Simulation summary

Hf₂SbAsBi₂ [No. 99]; revTPSS (remark: doubtful: it includes the strain energy of another functional's geometry); energy of mixing from HfAsBi and HfSbBi in the P4/nmm structure: 32.04 meV/atom